DFT results

DFT (LDA) gives an SnS-type monolayer of SnTe (at -2% biaxial strain, relaxed from a polar start) (remark: not checked against measurements; it has no polar well) a calculated band gap of 0.4 eV.

LC-ωPBE-D3(BJ)/SMD//B3LYP-D4 with no outer waters and a literature proton hydration energy predicts that the reaction [Si(C$_{2}$O$_{4}$)$_{2}$(H$_{2}$O)$_{2}$](aq) ⇌ [Si(C$_{2}$O$_{4}$)$_{2}$(OH)(H$_{2}$O)]⁻(aq) + H⁺(aq) (ligand, in any protonation state: oxalate) (remark: the same calculation in ωB97M-V/SMD missed its lab check; the method's mean absolute error on like measurements is 4.1 log units) has a pKa at 25 °C of -8.0.

PBEsol on rescaled r2SCAN geometries predicts that an isolated [111] nanowire with a diameter of 0.81 nm, made of Al1 Ir1 (space group Pm$\bar{3}$m) (20 atoms/cell, cell formula Al$_{10}$Ir$_{10}$, 300 K, I ∥ wire axis) (remark: not checked against measurements) has a ballistic conductance of 3.63 G₀, a ballistic conductance per cross-sectional area of 0.545 ×10¹⁵ S/m², a ratio to the bulk's ballistic conductance per area of 1.68 and a ratio to the bulk's conductivity (at the same constant relaxation time) of 0.591.

HISS + one-dimensional multiphonon theory with HSE06 coupling gives Ag on Si's site in 4H-SiC (space group P63mc) (on the hexagonal site of Si, net spin 2 μB at charge -1 and 1 μB at charge -2) (remark: the spin is unsure; from an extrapolated curve; other routes probably dominate; such values missed their lab check badly, and real capture can be far faster) a direct multiphonon capture cross-section at 300 K (electron capture at charge -1) of 1.1e-22 cm².

LAK predicts that β-molybdenum monoboride (space group Cmcm) (after r2SCAN structural relaxation, unit cell with c < a < b) has a ballistic conductance per area (across the (001) plane) of 1.23 ×10¹⁵ S/m², a ballistic conductance per area (across the (100) plane) of 0.893 ×10¹⁵ S/m², a ballistic conductance per area (across the (010) plane) of 0.959 ×10¹⁵ S/m², a ballistic conductance per area (across the (110) plane) of 0.912 ×10¹⁵ S/m², a ballistic conductance per area (across the (101) plane) of 1.05 ×10¹⁵ S/m² and a ballistic conductance per area (across the (011) plane) of 1.19 ×10¹⁵ S/m².

CCSD(T)//ωB97X-D3(BJ) gives the vapor-phase elimination of atomic O from MoOCl to give MoCl (remark: not checked against measurements; some of this molecule's thresholds have a large triples correction) a bond dissociation energy at 0 K of 6.36 eV.

r2SCAN with HSE06 band edges gives interstitial Pt (Pt$_\text{i}$) in GaN (gallium nitride) (remark: a lower state may be missing; spin-orbit coupling matters here, and is left out; less sure for a partly filled d or f shell; the host's gap may be too narrow) a transition level above valence band (+2/+1) of 0.77 eV, a transition level below conduction band (+2/+1) of 2.45 eV, a transition level above valence band (+1/0) of 1.56 eV and a transition level below conduction band (+1/0) of 1.65 eV.

rev-vdW-DF2 gives the band of the Hf-N stretch of N bonded to two C and Hf (mixed with the rock of CH3 bonded to N; one mode per cell) at the reacting site before the step O-Hf(C5H5)(NMe2)2* → O-HfH(C5H5)(NMe2)* + MeN=CH2 (earlier: HfCp(NMe2)3 binds at O-H and loses NMe2 as HNMe2) on α-cristobalite SiO$_{2}$(101) surface with 4.9 single silanol groups per nm² (cell covering 1.6 square nanometres) (remark: such values missed their lab check in r2SCAN+rVV10) a harmonic wavenumber of 532 cm-1.

DLPNO-CCSD(T)/CBS//B3LYP-D4 plus ωB97M-V/SMD solvation predicts that the cleavage of the Ge–Si bond by aqueous F⁻ in the Ge(SiH$_{3}$)(OH)$_{2}$-SiH$_{3}$ cluster model of SiGe (with 3 extra explicit water molecules and 1 M etchant, via an associative route) (remark: this method missed its lab check; the change with temperature is unreliable; ωB97M-V's barriers for Ge and SiGe are far above those from measured etch rates) has a log10 of the Eyring rate per bond in s⁻¹ (80 °C, 1 mol/L of etchant) of -8.7.

transition-state theory on HSE06-D3(BJ)//r2SCAN+rVV10 predicts that the reaction O-H* + PH3 → O-PH2* + H2 on amorphous Si2N2O with 1.7 NH2, 3.4 OH and 3.4 NH per nm² (1.18 nm² cell, gas at 10 Pa) (remark: r2SCAN+rVV10 missed its lab check on sticking probabilities; its edge-sharing tetrahedra may be unusually reactive; one patch of a glass that a learned potential made; the slab has a lower form; with estimated vibrations) has a log10 of the net rate per site in s⁻¹, ignoring competing reactions (150 °C) of -27.4, a log10 of the net rate per site in s⁻¹, ignoring competing reactions (250 °C) of -22.0, a log10 of the net rate per site in s⁻¹, ignoring competing reactions (350 °C) of -18.3 and a log10 of the net rate per site in s⁻¹, ignoring competing reactions (450 °C) of -15.6.

r2SCAN+rVV10 gives the reaction MoCl5 → MoCl4* + Cl* at a full inhibitor layer of hexanethiol (bound by HexSH + OH* → C6H13S* + H2O; 4.5 per nm²), less one molecule per cell, on OH-terminated amorphous Al$_{2}$O$_{3}$ (7.2 OH nm⁻²) (cell footprint 1.11 nm²) (remark: not checked against measurements; one patch of a glass that a learned potential made; the slab has a lower form; the top may be a constrained point on the way into the layer) a transition-state energy (relative to the separated reactants) of 0.05 eV, an activation barrier (from the adsorbed state) of 0.94 eV and a shift of the transition-state energy by the inhibitor (inhibited less uninhibited surface, each at its best site) of 1.81 eV.

HSE06 (relaxed in HSE06) predicts that oxygen interstitial (O_i) in a-In-Ga-Zn-O with In:Ga:Zn = 2:3:1 (site hosting a peroxide (O₂²⁻) unit at defect charge 0, one O lying 2.10 and 2.13 Å from two In atoms, the other 1.91 Å from Ga and 2.33 Å from In) (remark: a learned potential made the glass; not checked against measurements, and a related check on crystals missed; the RPA puts such levels lower in energy; one site in one model) has a transition level below conduction band (0/-2) of 1.05 eV.

RPBE//r2SCAN+rVV10 predicts that the etch step (*Si)SiF3 → *SiF + SiF2(g) (SiF2 leaving; once the site has reacted with 2 F2; Ge in place of one of the site's Si neighbours) on Si(100)-(2×1), with one F on each dimer atom (1.18 nm² cell) (remark: not checked against measurements) has a reaction energy (to the adsorbed products, before desorption) of 1.74 eV.

scalar-relativistic PBE0 predicts that an isolated pair of neutral Al and Ru atoms (lowest electronic state found, head-on collision, by centre-of-mass energy) (remark: not checked against measurements) has a distance of closest approach (at 1 eV) of 1.714 Å, a distance of closest approach (at 3 eV) of 1.627 Å, a distance of closest approach (at 10 eV) of 1.457 Å, a distance of closest approach (at 30 eV) of 1.244 Å, a distance of closest approach (at 100 eV) of 0.988 Å and a distance of closest approach (at 300 eV) of 0.748 Å.

r2SCAN+rVV10 predicts that one ruthenium atom on free-standing monolayer 1H-MoS$_{2}$ with one molybdenum vacancy (remark: not checked against measurements; a trap on the path costs more to leave; leaving the opening costs more) has a barrier to pass through the sheet from where it lands of 0.19 eV.

DFT-r2SCAN gives an O atom (neighbours Ga at 1.90 Å (which has 4 O), Zn at 1.99 Å (4 O), Zn at 2.00 Å (4 O), Zn at 2.04 Å (3 O); 3.24 Å from the defect) at an O vacancy holding one H (charge 0; as H on metal; the missing O was bonded to 1 Ga and 2 Zn; nearest metals Ga at 1.6 Å, Zn at 1.7 Å, Zn at 2.3 Å, Ga at 3.2 Å and Ga at 3.4 Å) in amorphous Ga-Zn oxide (Ga:Zn = 1:1) (remark: a learned potential made the glass; this form is never the stable one in HSE06) a net s spin on the atom (in its PAW sphere) of 0.003 electrons and a net p spin on the atom (in its PAW sphere) of 0.041 electrons.

DFT-HSE06 gives Ta-for-Zr substitution in a freestanding 1T-phase ZrSe$_{2}$ monolayer (remark: a charge is only barely stable; such values missed their lab check) a transition level above valence band (0/-1) of 1.18 eV, a transition level below conduction band (0/-1) of 0.03 eV, a transition level relative to the vacuum level (0/-1) of -5.00 eV, a transition level above valence band (-1/-2) of 1.48 eV, a transition level below conduction band (-1/-2) of -0.27 eV and a transition level relative to the vacuum level (-1/-2) of -4.70 eV.

harmonic transition-state theory on rev-vdW-DF2 gives the reaction Al(CH3)2Cl* → Al(CH3)Cl* + CH3* on Al/Co-terminated CoAl(110) precovered with 1.9 (EtCp) per nm² (1.6 nm² of surface per periodic cell) (remark: this method missed its lab check on clean surfaces' barriers; the program warned about an electronic state; it may split as it lands; may be too fast, as any rise to the separated fragments isn't counted) a log10 of the forward rate constant in s⁻¹ (200 °C) of 8.2, a log10 of the forward rate constant in s⁻¹ (300 °C) of 8.8 and a log10 of the forward rate constant in s⁻¹ (400 °C) of 9.2.

r2SCAN+rVV10//rev-vdW-DF2 predicts that the reaction cyclo[C(CH2CH3)CH2CH2CH2CH]* → cyclo[C(CH2CH3)CH2CH2CHCH]* + H* on Ru(10-15) (remark: not checked against measurements) has a reaction energy (each species adsorbed separately) of -0.46 eV.

RPBE//rev-vdW-DF2 gives AlH$_{2}$* → AlH* + H* on Al/Rh-terminated RhAl(110) an activation barrier from the adsorbed reactant of 0.05 eV.

rev-vdW-DF2 predicts that SiH$_{3}$/Mo(110) (1.12 nm² of surface per periodic cell) (remark: at best metastable in rev-vdW-DF2) has a work function (6.2 per nm²) of 4.23 eV, a mean Bader charge per adsorbate (6.2 per nm²) of -0.40 e, a work function (7.1 per nm²) of 4.22 eV and a mean Bader charge per adsorbate (7.1 per nm²) of -0.37 e.

r2SCAN with semicore states gives an O atom (bonded to 2 In, 1 Ga and 1 Zn at 1.91 to 2.26 Å) in amorphous oxide with a metal composition of In:Ga:Zn = 4:2:3 (undefected host, quenched structure no. 1) (remark: such values missed their lab check; a learned potential made the glass) a quadrupole coupling C_Q of ¹⁷O of 2.91 MHz.

r2SCAN+rVV10 gives a surface Si atom (bonded to H and Si, and to 2 O of the adsorbate; 0.4 Å above the adsorbate-free surface's top heavy atom) beside reacted O3 (split into O (on Si) and O2 (on Ge and Si)) on H/Si$_{0.5}$Ge$_{0.5}$(100)-(2×1) with two H per dimer, one on each atom (at a coverage of 0.82/nm²) (remark: one random arrangement of the alloy; other products may be lower) a bond length Si-H of 1.48 Å, a bond length Si-Si of 2.36 Å, a shortest bond length Si-O (to the adsorbate) of 1.63 Å and a longest bond length Si-O (to the adsorbate) of 1.67 Å.

r2SCAN-D4//ωB97X-D3(BJ) predicts that the gas-phase ion-pair formation e⁻ + SnH2Cl2 → SnHCl2⁺ + H⁻ + e⁻ (remark: not checked against measurements) has a thermochemical threshold energy at 0 K of 10.53 eV.